Computed values

| Crystal | System | Method | Remark | E(+1/0) − E_V in bixbyite In2O3 [eV] | E(0/-1) − E_V in bixbyite In2O3 [eV] | E(-1/-2) − E_V in bixbyite In2O3 [eV] |
|---|---|---|---|---|---|---|
| In vacancy–H complex near the amorphous Al2O3/bixbyite In2O3(001) interface | in bixbyite In2O3, 3.7 Å from interface 1 | HISS | one site in one model; a metastable level in HSE06; the same calculation in HSE06 missed its lab check | 2.33 | 1.51 | 1.92 |